Simulation summary

| compound | symmetry | system | functional | remark | result |
|---|---|---|---|---|---|
| the reaction Co(acac)2(g) + 16 N2O(g) → Co(s) + 10 CO2(g) + 7 H2(g) + 16 N2(g) | - | acac: acetylacetonate | ωB97M(2) with measured sublimation enthalpies | the same calculation in ωB97M-V missed its lab check | reaction enthalpy at 298 K -46.37 eV |
| aqueous oxidation of the Si-H bond of Si(OH)-H on an edge of a ten-atom cage cut from silicon and capped with H, as on a (100) face (a cluster model of silicon) by ClO⁻ | - | multistep oxidation in 1 M etchant with 3 extra explicit solvent waters | ωB97M-V/SMD//B3LYP-D4 | this method missed its lab check; only the oxidant's O transfer was searched, and its Cl transfer may be much faster | gas-phase electronic part of the Gibbs energy barrier at 25 °C -71.5 kJ/mol; continuum solvation part of the Gibbs energy barrier at 25 °C 76.4 kJ/mol; zero-point part of the Gibbs energy barrier at 25 °C 3.2 kJ/mol; thermal enthalpy part of the Gibbs energy barrier at 25 °C 1.3 kJ/mol; entropic (-TΔS) part of the Gibbs energy barrier at 25 °C 56.0 kJ/mol |
| cubic boron nitride | F-43m, cubic | manganese at the boron position, charge +1, spin 1/2, about D2d symmetry, nucleus: B with 4 N at 1.54 to 1.57 Å, 2.62 Å from the atom with the most spin, mean of 8 alike | HSE06 hybrid DFT | - | quadrupole coupling eQVzz/h of ¹¹B -0.38 MHz; field-gradient asymmetry η 0.87; net spin on the atom (in its Voronoi cell) 0.003 electrons; net s spin on the atom (in its PAW sphere) 0.001 electrons; net p spin on the atom (in its PAW sphere) 0.002 electrons |
| cubic ordered Mg0.75Cd0.25Te | P-43m, cubic | rhodium at the cadmium position, ordered phase of the alloy | r2SCAN+rVV10 with HSE06 band edges | such peaks were too low in GaN | emission peak if radiative (hole capture at charge -1) 1.62 eV |
| gas-phase reaction MoCl5(AsH3) → MoCl5 + AsH3 | - | - | a collision-limit estimate on CCSD(T)//PBE0-D3(BJ) | not checked against measurements; at the collision or kT/h limit | log10 of an upper bound on the high-pressure rate constant in s⁻¹ (300 °C) 13.1 |
| dissociation of adsorbed AlI into adsorbed Al and I on Al/Rh-terminated RhAl(110) precovered with 7.9 P per nm² | - | surface cell area 1.01 nm² | optB88-vdW//rev-vdW-DF2 | the same calculation in rev-vdW-DF2 missed its lab check on clean surfaces' barriers; the surface itself rearranges; the layer rearranges into a lower form than its reference; the layer has a lower arrangement that the search missed; counts from the reactant's rearranged layer; the search may have missed a lower arrangement of the layer | activation barrier from the adsorbed reactant 1.43 eV |
| amorphous ternary oxide containing indium and zinc in a mole ratio of 5 to 1 | - | O atom (bonded to 2 In and 2 Zn; to 1 In and 2 Zn without the defect; 3.66 Å from the defect) at interstitial H (charge -1; as a hydroxyl; nearest metals In at 2.4 Å, Zn at 2.5 Å, In at 2.7 Å, In at 2.9 Å and In at 2.9 Å) | HSE06 on r2SCAN geometries | such values missed their lab check; a learned potential made the glass; it may ionize in a larger cell; metals trap two of the electrons, and in HSE06 such forms are almost never as stable as charge +1 | quadrupole coupling C_Q of ¹⁷O 2.14 MHz |
| CF on clean monoclinic HfO2(-111) | - | coverage 0.76 per nm², reacted: split into C (on Hf and O) and F (on Hf), 1 C-F bond opened | r2SCAN+rVV10 | not checked against measurements; other products may be lower | reactive adsorption energy from the gas (negative if exothermic) -3.98 eV |